orthorhombic ordered SrNi2Mg1.5Zn1.5 (Cmmm) was studied in BLYP, where its formation energy equals -0.3 eV/atom.
orthorhombic PbSi2Ge2O9 (Ama2) was studied in BEEF-vdW (remark: doubtful: it includes the strain energy of another functional's geometry), where its formation energy equals -2.0 eV/atom.
Within LDA, orthorhombic Ti2MoGe6 (C222) is found to have a formation energy of -0.4 eV/atom.
Within optPBE-vdW, tetragonal Ni5CuAl4 (P4/mmm) (remark: doubtful: it includes the strain energy of another functional's geometry) is found to have a formation energy of -0.5 eV/atom.
monoclinic Mn3FeB4 (Pc) was studied in r²SCAN (remark: doubtful: it includes the strain energy of another functional's geometry), where its formation energy equals -0.4 eV/atom.
Within revTPSS, Cd2SSe (I-42d) (remark: doubtful: it includes the strain energy of another functional's geometry) is found to have a formation energy of -0.6 eV/atom.
Within MS-PBEl, tetragonal BaCa2Mg (P4/mmm) (remark: doubtful: it includes the strain energy of another functional's geometry) is found to have a formation energy of 0.0 eV/atom.
Within TPSS, Mg4La4N4SO3 (Cm) (remark: doubtful: it includes the strain energy of another functional's geometry) is found to have a formation energy of -1.7 eV/atom.
Within GGA-PBEsol, monoclinic ordered Ag2CdSn0.5Ge0.5S4 (Pm) is found to have a formation energy of -0.3 eV/atom.
Within BLYP, MgSc2Ir (Fm-3m) (remark: doubtful: it includes the strain energy of another functional's geometry) is found to have a formation energy of -0.7 eV/atom.
Within GGA-PBEsol, cubic ScAgCuIn (F-43m) is found to have a formation energy of -0.3 eV/atom.
hexagonal Ti4AuC2Sb (P-6m2) was studied in HSE (remark: doubtful: it includes the strain energy of another functional's geometry), where its formation energy equals -0.8 eV/atom.
ZnSiSb2 (I-42d) was studied in optB88-vdW (remark: doubtful: it includes the strain energy of another functional's geometry), where its formation energy equals 0.1 eV/atom.
Au2Cu13 (P-1) was studied in PET-OMAD-S (machine-learned potential), where its formation energy equals 0.0 eV/atom.
monoclinic Au4AgSn (C2/m) was studied in SevenNet-0 (machine-learned potential), where its formation energy equals -0.1 eV/atom.
Within r²SCAN, tetragonal ordered Ba1.5Ca0.5Ag2SeTeF2 (I4mm) is found to have a formation energy of -2.2 eV/atom.
tetragonal IrNi5Zn4 (P4/mmm) was studied in MACE-MPA-0 (machine-learned potential), where its formation energy equals -0.2 eV/atom.
trigonal Ir2In3 (P-3m1) was studied in optB86b-vdW (remark: doubtful: it includes the strain energy of another functional's geometry), where its formation energy equals -0.1 eV/atom.
Within rev-vdW-DF2, orthorhombic bismuth sulphide is found to have a formation energy of -0.5 eV/atom. In the lab, it shows a formation enthalpy of -143.1 kJ/mol (bismuthinite).
Si2SO3 (C2) was studied in HSE, where its formation energy equals -2.3 eV/atom.
orthorhombic AuCd2GaO4 (Aem2) was studied in r²SCAN, where its formation energy equals -1.1 eV/atom.
tetragonal Ti2Co3Ni4Al5 (P4mm) was studied in LDA (remark: doubtful: it includes the strain energy of another functional's geometry), where its formation energy equals -0.6 eV/atom.
tetragonal La3PtTe2 (I4/mmm) was studied in HSE (remark: doubtful: it includes the strain energy of another functional's geometry), where its formation energy equals -1.6 eV/atom.
Within mBEEF, Zr2Ir2SiGe (Pmn21) is found to have a formation energy of -1.1 eV/atom.